Calculations on GaCuPCl [No. 24] ((100) biaxial strain, ε = +1%) with PET-OMAD-S+D3(BJ) (machine-learned potential) yield a strain energy of 0.827 meV per atom and an average of the two in-plane principal stresses (tension taken as positive) of 0.645 GPa.

With PET-OMat-S (machine-learned potential), we obtain for Sc₆YN₇ [No. 166] ((0001) biaxial strain, ε = -1%) a strain energy of 3.354 meV per atom and an average of the two in-plane principal stresses (tension taken as positive) of -4.546 GPa.

With PBE+D3(BJ), we obtain for HgCs₂F₄ [No. 139] ((001) biaxial strain, ε = -3%) a strain energy of 9.528 meV per atom and an average of the two in-plane principal stresses (tension taken as positive) of -2.360 GPa.

Calculations on rutile-type ZrO₂ ((001) biaxial strain, ε = -0.5%) with DFT (PBEsol) yield a strain energy of 0.812 meV per atom and an average of the two in-plane principal stresses (tension taken as positive) of -1.717 GPa.

With PET-OMat-S (machine-learned potential), we obtain for SrMnSbF [P4/nmm] (+1.5% uniaxial strain along [001]) (remark: doubtful: it relaxed to a cell whose proportions differ from the given one's by over 8%) a strain energy of 0.606 meV per atom and a σ_uniaxial (tensile > 0) of 0.216 GPa.

With DFT (PBEsol), we obtain for Ta₂ScYO₈ [No. 3] (+2% axial strain in the [010] direction) a strain energy of 1.337 meV per atom and a σ_uniaxial (tensile > 0) of 2.015 GPa.

Calculations on CdCsBr₃ [No. 194] (-0.5% axial strain in the [0001] direction) with PET-OMAD-S (machine-learned potential) yield a strain energy of 0.081 meV per atom and a σ_uniaxial (tensile > 0) of -0.147 GPa.

Calculations on Ga₂In₂PAs₂Sb [No. 25] (+0.8% axial strain in the [001] direction) with PET-OMat-S (machine-learned potential) yield a strain energy of 0.270 meV per atom and a σ_uniaxial (tensile > 0) of 0.409 GPa.